First-principles data

We ran HSE06 on r2SCAN geometries on an In atom (bonded to 5 O at 2.02 to 2.24 Å) in amorphous InGaZnO4 (cooled at 270 K/ps) (defect-free, quenched sample 2) (remark: such values missed their lab check, which had only other elements; a learned potential made the glass) and found that its ¹¹⁵In quadrupole coupling C_Q (eQV_zz/h) is 143 MHz.